Computed values

r²SCAN with semicore states predicts that an In atom (bonded to 7 O at 2.10 to 2.55 Å) in amorphous In-Zn-O with In:Zn = 5:1 (sample 3, generated by quenching, no defect introduced) (remark: such values missed their lab check, which had only other elements; a learned potential made the glass) has a ¹¹⁵In nuclear quadrupole coupling constant (C_Q) of 177 MHz. r²SCAN with semicore states gives an In atom (bonded to 6 O at 2.09 to 2.22 Å) in amorphous In-Ga oxide (In:Ga = 3:1) (defect-free, quenched sample 7) (remark: such values missed their lab check, which had only other elements; a learned potential made the glass) a ¹¹⁵In nuclear quadrupole coupling constant (C_Q) of 178 MHz. HSE06 on r²SCAN geometries predicts that an In atom (bonded to 5 O; 2.98 Å from the defect) at an O vacancy (charge +2; the missing O was bonded to 2 In and 1 Zn; nearest metals In at 2.4 Å, Zn at 2.6 Å, In at 2.8 Å, In at 3.0 Å and In at 3.1 Å) in amorphous In-Zn-O with In:Zn = 2:1 (remark: such values missed their lab check, which had only other elements; a learned potential made the glass) has a ¹¹⁵In nuclear quadrupole coupling constant (C_Q) of 155 MHz. HSE06 on r²SCAN geometries gives an In atom (bonded to 4 O; to 6 O without the defect; 2.62 Å from the defect) at an O vacancy holding one H (charge +1; as H on metal; the missing O was bonded to 4 In; nearest metals In at 2.1 Å, In at 2.3 Å, In at 2.5 Å, In at 2.6 Å and Ga at 3.3 Å) in a-In–Ga–Zn–O with cation ratio In:Ga:Zn = 4:1:1 (remark: such values missed their lab check, which had only other elements; a learned potential made the glass) a ¹¹⁵In nuclear quadrupole coupling constant (C_Q) of -264 MHz. HSE06 on r²SCAN geometries predicts that an In atom (bonded to 5 O; 3.59 Å from the defect) at an O vacancy with one H 2.7 Å away (charge -1; as H on metal; the missing O was bonded to 1 In and 3 Zn; the metals nearest to the vacant site are Zn at 1.6 Å, Zn at 1.8 Å, In at 2.0 Å, Zn at 2.2 Å and Zn at 3.1 Å) in a-In–Ga–Zn–O with cation ratio In:Ga:Zn = 5:1:6 (remark: such values missed their lab check, which had only other elements; a learned potential made the glass; it may ionize in a larger cell; metals trap two of the electrons, and in HSE06 such forms are almost never as stable as charge +1) has a ¹¹⁵In nuclear quadrupole coupling constant (C_Q) of -220 MHz. HSE06 on r²SCAN geometries predicts that an In atom (bonded to 5 O and 1 H; to 5 O without the defect; 1.91 Å from the defect) at interstitial H (charge -1; as H on metal; nearest metals Ga at 1.7 Å, In at 1.9 Å, Ga at 2.9 Å, Ga at 3.0 Å and In at 3.5 Å) in amorphous In-Ga-O with In:Ga = 1:1 (remark: such values missed their lab check, which had only other elements; a learned potential made the glass; usually not the lowest form at this charge) has a ¹¹⁵In nuclear quadrupole coupling constant (C_Q) of -67 MHz. HSE06 on r²SCAN geometries predicts that an In atom (bonded to 6 O; 3.36 Å from the defect) at an O vacancy holding one H (charge -1; as H on metal; the missing O was bonded to 4 In; nearest metals In at 2.0 Å, In at 2.0 Å, In at 2.5 Å, In at 2.5 Å and Zn at 3.4 Å) in a-In–Ga–Zn–O with cation ratio In:Ga:Zn = 10:1:1 (remark: such values missed their lab check, which had only other elements; a learned potential made the glass; it may ionize in a larger cell; metals trap two of the electrons, and in HSE06 such forms are almost never as stable as charge +1) has a ¹¹⁵In nuclear quadrupole coupling constant (C_Q) of -190 MHz. DFT-r2SCAN predicts that an In atom (bonded to 6 O; 3.79 Å from the defect) at an O vacancy with one H 2.9 Å away (charge -1; as H on metal; the missing O was bonded to 2 In, 1 Ga and 1 Zn; the metals nearest to the vacant site are In at 1.4 Å, Ga at 1.7 Å, In at 2.5 Å, Zn at 2.5 Å and In at 3.6 Å) in amorphous In-Ga-Zn oxide (In:Ga:Zn = 3:1:1) (remark: such values missed their lab check, which had only other elements; a learned potential made the glass; metals trap two of the electrons, and in HSE06 such forms are almost never as stable as charge +1; the sign means little, as η is near 1) has a ¹¹⁵In nuclear quadrupole coupling constant (C_Q) of -99 MHz and an asymmetry parameter of the nuclear quadrupole interaction of 0.91. HSE06 on r²SCAN geometries gives an In atom (neighbours O at 2.05, 2.08, 2.12, 2.19 and 2.26 Å; nearest metal Zn at 3.04 Å; 2.79 Å from the defect) at an O vacancy (charge +2; the missing O was bonded to 2 In and 1 Ga; nearest metals In at 2.3 Å, Ga at 2.7 Å, In at 2.8 Å, Ga at 3.1 Å and Ga at 3.3 Å) in a-In–Ga–Zn–O with cation ratio In:Ga:Zn = 1:4:1 (remark: such values missed their lab check, which had only other elements; a learned potential made the glass) a ¹¹⁵In nuclear quadrupole coupling constant (C_Q) of 180 MHz and an asymmetry parameter of the nuclear quadrupole interaction of 0.31. HSE06 on r²SCAN geometries predicts that an In atom (bonded to 6 O; 2.68 Å from the defect) at interstitial H (charge -1; as a hydroxyl; nearest metals In at 2.5 Å, In at 2.7 Å, In at 2.7 Å, In at 2.7 Å and In at 2.8 Å) in amorphous In-Ga-O with In:Ga = 2:1 (remark: such values missed their lab check, which had only other elements; a learned potential made the glass; metals trap two of the electrons, and in HSE06 such forms are almost never as stable as charge +1; includes a lasting rearrangement of the glass) has a ¹¹⁵In nuclear quadrupole coupling constant (C_Q) of 207 MHz. DFT-r2SCAN gives an In atom (bonded to 6 O; to 5 O without the defect; 2.74 Å from the defect) at interstitial H (charge -1; as a hydroxyl; nearest metals In at 2.6 Å, Ga at 2.6 Å, In at 2.7 Å, Ga at 2.8 Å and In at 2.8 Å) in a-In–Ga–Zn–O with cation ratio In:Ga:Zn = 2:3:1 (remark: such values missed their lab check, which had only other elements; a learned potential made the glass; metals trap two of the electrons, and in HSE06 such forms are almost never as stable as charge +1; includes a lasting rearrangement of the glass) a ¹¹⁵In nuclear quadrupole coupling constant (C_Q) of 216 MHz and an asymmetry parameter of the nuclear quadrupole interaction of 0.86.